{"formula": "RuCuNi", "sg": "I4mm, No. 107", "xc": "PET-OMat-S (machine-learned potential)", "softest optical mode frequency at q = 0 (negative if unstable) [cm-1]": 148.8}
{"formula": "CsVBr3", "sg": "P63/mmc", "case": "+4.5% biaxial strain in the (10-10) plane, other dimensions held", "xc": "r2SCAN", "remark": "not the ground state", "softest optical mode frequency at q = 0 (negative if unstable) [cm-1]": 12.28}
{"formula": "PtPd2NiSi4", "sg": "Pm, No. 6", "xc": "PBEsol", "softest optical mode frequency at q = 0 (negative if unstable) [cm-1]": 88.83}
{"formula": "Ni2Ge3", "sg": "P-3m1, No. 164", "xc": "PET-OMat-S (machine-learned potential)", "remark": "doubtful: it relaxed to a cell whose proportions differ from the given one's by over 8%", "softest optical mode frequency at q = 0 (negative if unstable) [cm-1]": 78.11}
{"formula": "AgCuPdAl", "sg": "F-43m", "xc": "r2SCAN", "softest optical mode frequency at q = 0 (negative if unstable) [cm-1]": 134.2}
{"formula": "La5N4Sb", "sg": "C2/m, No. 12", "xc": "PET-MAD-S 1.6 (machine-learned potential)", "softest optical mode frequency at q = 0 (negative if unstable) [cm-1]": 44.49}
{"formula": "CdHgSTe", "sg": "P3m1, No. 156", "case": "uniaxial [0001] strain of +0.5%", "xc": "PBEsol+D3", "softest optical mode frequency at q = 0 (negative if unstable) [cm-1]": 14.79}
{"formula": "lead selenide", "case": "2D form, uniaxial ΔL/L_0 = +0.5% along the in-plane direction orthogonal to a shortest lattice vector", "xc": "GFN1-xTB (tight binding)", "softest optical mode frequency at q = 0 (negative if unstable) [cm-1]": 42.38}
{"formula": "Ba2HfTiO6", "sg": "Fm-3m, No. 225", "xc": "PBE", "softest optical mode frequency at q = 0 (negative if unstable) [cm-1]": 114.3, "mean clamped-ion dielectric constant": 5.494, "mean long-wavelength refractive index": 2.344, "signed birefringence (n_ε − n_ω)": 0.000}
{"formula": "MgZnSe2", "sg": "P3m1, No. 156", "case": "+1% uniaxial deformation along [1-100], cell otherwise fixed", "xc": "MACE-MPA-0 (machine-learned potential)", "softest optical mode frequency at q = 0 (negative if unstable) [cm-1]": 52.58}
{"formula": "La2YSc3O9", "sg": "P-3m1, No. 164", "xc": "MACE-MPA-0 (machine-learned potential)", "softest optical mode frequency at q = 0 (negative if unstable) [cm-1]": -260.9}
{"formula": "Os", "sg": "P63/mmc", "case": "-1% uniaxial strain along [11-20]", "xc": "PET-OMat-S (machine-learned potential)", "softest optical mode frequency at q = 0 (negative if unstable) [cm-1]": 158.9}